Simulation summary

Crystal, Symmetry, Theory, EFG asymmetry (Al), Absolute value of the nuclear quadrupole coupling constant of aluminum [MHz], Highest-frequency Al NQR line [MHz]
Sc4PdCu2Al, #166, r2SCAN, 0.00, 2.37, 0.712